Crystal, Symmetry, Functional, Volume-specific absorption cross-section σ_abs/V of a small sphere in H₂O (400–700 nm) [μm²/μm³], Volume-specific absorption cross-section σ_abs/V of a small sphere in H₂O (700–1350 nm) [μm²/μm³]
TiPtZn2, F-43m, DFT-r2SCAN, 14, 2.3